When the reaction HCOOH* → HCO* + OH* on Ru(10-15) precovered with 0.6 cymene per nm² (1.69 nm² cell, cymene: p-cymene) is calculated with rev-vdW-DF2 (remark: this method missed its lab check on clean surfaces' barriers; the search may have missed a lower arrangement of the layer; any barrier to entering the layer is left out), the transition-state energy referenced to the vapour-phase reactant is -0.84 eV.
When the reaction Hf-O-H* + Hf(NMe2)4 → Hf-O-Hf(NMe2)3* + HNMe2 (next cycle's ligand exchange; following O-H* + HfCl4 → O-HfCl3* + HCl and then O-HfCl3* + H2O → O-HfCl2(OH)* + HCl and then O-HfCl2(OH)* + H2O → O-HfCl(OH)2* + HCl and then O-HfCl(OH)2* + H2O → O-Hf(OH)3* + HCl; the grafted Hf is bonded to one O and one OH of the surface) on α-cristobalite SiO2(101) with 4.9 Q3 silanols (single Si-OH) per nm² (1.63 nm² surface cell) is calculated with transition-state theory on rev-vdW-DF2//r²SCAN+rVV10 (remark: r2SCAN+rVV10 missed its lab check on barriers; a lower path may exist; other bonds change too; the products lie above the transition state), the base-10 logarithm of the rate constant (s⁻¹) at 100 °C, with the adsorbed state as the initial state is 11.5, the base-10 logarithm of the rate constant (s⁻¹) at 200 °C, with the adsorbed state as the initial state is 11.9 and the base-10 logarithm of the rate constant (s⁻¹) at 300 °C, with the adsorbed state as the initial state is 12.2.